{"formula": "magnesium titanate", "sg": "P1̄, No. 2", "xc": "sX-LDA", "theoretical smallest direct gap [eV]": 5.324, "observed": "MgTiO3 (geikielite, R-3): band gap = 3.7 eV"}
{"formula": "Pd₄AuZn₅(110) slab", "sg": "P4/mmm, No. 123", "case": "8.1 Å film", "xc": "HSE06", "remark": "doubtful: it includes the strain energy of another functional's geometry", "surface energy [J/m2]": 1.27}
{"formula": "IGZO", "sg": "R3m, No. 160", "case": "Pb substitutional on In (Pb(In)), 1 in 4", "xc": "HSE06", "remark": "doubtful: the k-mesh, or the interpolation on it, may be too coarse", "net spin moment of the cell [μB]": 0.500, "largest spin moment on one atom [μB]": 0.152}
{"formula": "Y₂IrNi(010) slab", "sg": "Amm2, No. 38", "case": "3.9 Å film", "xc": "r2SCAN+rVV10", "surface energy [J/m2]": 1.51}
{"formula": "Mn₃Fe₆Co₂Ni₄", "sg": "P1̄, No. 2", "xc": "r²SCAN", "remark": "doubtful", "energy of formation [eV/atom]": 0.07}
{"formula": "NaFe₂Sb₂(100) slab", "sg": "I4/mmm, No. 139", "case": "3.5 Å film", "xc": "PBEsol", "remark": "doubtful", "work function [eV]": 4.23}
{"formula": "Ag₃Zn₃In(0001) slab", "sg": "P6₃/m, No. 176", "case": "11.6 Å film", "xc": "r²SCAN", "mean distance to the nearest neighbour [Å]": 2.729, "distance between the film's outermost nuclei [Å]": 9.850, "shortest distance between two atoms [Å]": 2.700}
{"formula": "NbSnPtS₆", "sg": "P3m1, No. 156", "case": "neutral S-site vacancy (V(S)) (site 2 of 6), 36-atom cell", "xc": "r²SCAN", "density of states within about 0.4 eV of the Fermi level [states/eV per atom]": 0.226}
{"formula": "Ba2Ir3AgSn4", "sg": "C222", "case": "Pb substituting for Sn (site 1 of 3), 1 in 12", "xc": "MACE-MPA-0 (machine-learned potential)", "substitution energy [eV]": 0.80}
{"formula": "Ti4TaGe3", "sg": "I4/mcm", "case": "neutral Ta vacancy, 32-atom cell", "xc": "r²SCAN", "density of states within about 0.4 eV of the Fermi level [states/eV per atom]": 0.782}
{"formula": "HfB12", "sg": "Fm-3m", "xc": "HSE06", "density of states within about 0.4 eV of the Fermi level [states/eV per atom]": 0.089}
{"formula": "Cr₃Rh₅", "sg": "Amm2, No. 38", "xc": "r²SCAN", "remark": "doubtful", "density of states within about 0.4 eV of the Fermi level [states/eV per atom]": 1.098, "spin polarisation near the Fermi level [%]": 50.18, "shear modulus (Hill average) [GPa]": 84.10, "Young's modulus (Hill average) [GPa]": 218.8, "largest spin moment on one atom [μB]": 3.033, "Poisson's ratio (Hill average)": 0.301}